[ωB97M-V without VV10//ωB97X-D3(BJ)] gaseous AlCl2(SMe), name: dichloro(methanethiolato)aluminium (remark: not checked against measurements): orientationally averaged static electronic polarizability = 12.7 Å³
[B2GP-PLYP-D3(BJ)//ωB97X-D3(BJ)] gas-phase dissociative attachment (e + AsH(NH2) → NH2⁻ + AsH) (remark: not checked against measurements): thermodynamic threshold (T = 0 K) = 2.06 eV
[HSE06] Si-I, gold at a substitutional site complexed with boron at a substitutional site, charge +1, spin 1/2, about C3v symmetry, nucleus: Si with 4 Si at 2.35 to 2.36 Å, 5.74 Å from the atom with the most spin, mean of 3 alike (remark: sensitive to the k-mesh; the isotropic part lacks core polarization): ²⁹Si HFC A_xx (principal value of smallest magnitude) = -3.75 MHz, intermediate-magnitude principal value of the ²⁹Si hyperfine tensor = -3.97 MHz, largest-magnitude principal value of the ²⁹Si hyperfine tensor = -8.75 MHz
[r2SCAN-D4/SMD//B3LYP-D4] the aqueous cleavage of the Ge-O bond of GeH(GeH3)2-OH (a cluster model of germanium) by H2O2 (keeping its O-O bond), 3 further explicit waters, etchant at 1 mol/L, associative path (remark: this method missed its lab check; the change with temperature is unreliable): decadic logarithm of the Eyring–Polanyi rate per bond in s⁻¹ at 80 °C with etchant at 1 mol dm⁻³ = -0.6